DFT results

Formula; Case; Theory; Remark; IR intensity per cell with the field normal to the surface [km/mol]
α-cristobalite SiO2(101) surface with 4.9 single silanol groups per nm²; "band of the O-H stretch of weakly hydrogen-bonded OH bonded to Si (the higher in wavenumber of 2 such; 3 modes per cell) at the reacting site before the step O-H* + HfBr4 → O-HfBr3* + HBr, lateral cell size 1.6 nm²"; rev-vdW-DF2; not checked against measurements; 8.3